Calculated properties

TiV2Ge2 (#127) | r2SCAN meta-GGA | calculated energy gap: 0.00 eV
Mg3ZnSn2Si2O12 (P1) | HSE06@PBE | calculated lowest direct bandgap: 4.416 eV
Co4Rh (#87) | vdW-DF2 | magnetic moment per atom: 1.53 Bohr magnetons per atom
K2TeBrCl5 (I4mm), +2.4% uniaxial strain along [100] | evGW0@r2SCAN | calculated lowest direct bandgap: 4.493 eV
ordered Sr0.25Ca0.75Cu (#156) | HISS | calculated energy gap: 0.00 eV
C6H12N2S4Sn (C2/c) | HISS+SOC | calculated lowest direct bandgap: 4.224 eV | orientationally averaged effective hole mass (harmonic average): 1.984 m_e
BaFePtP2 (#22) | CHGNet 0.3.0 (machine-learned potential) | cell volume per atom: 20.0 Å³/atom
WMoRu5Ag (Amm2), +1.6% biaxial strain in the (001) plane | DFT (PBEsol) | cell volume per atom: 14.4 Å³/atom
ordered Ga0.25In0.5Al0.25N (#139) | MS-PBEl | density of states within about 0.2 eV of the Fermi energy: 0.089 states/eV per atom
LiAl2IO6 (#146) | BEEF-vdW | calculated lowest direct bandgap: 3.488 eV
TaCo2Cu (Fm-3m) | r2SCAN meta-GGA | cell volume per atom: 12.2 Å³/atom
barium metasilicate (BaSiO3) (#166), -1.5% (0001) biaxial strain | HSE06 hybrid DFT | CBM effective mass: 0.42 m_e
L10 CoPt (#123), under uniaxial strain of +1% in the [001] direction | EAM (force field) | strain-induced change in total energy: 0.358 meV/atom | uniaxial stress (+ tensile, − compressive): 0.913 GPa
Co5Pd (P-3m1) | WC (remark: doubtful: it includes the strain energy of another functional's geometry) | formation energy per atom: 0.09 eV/atom
Ca2IrGaO6 (C2/m), +0.75% biaxial strain in the (010) plane | GAM | magnetic moment per atom: 0.20 Bohr magnetons per atom
MgLi4P2 (#136) | EV93 | CBM effective mass: 0.66 m_e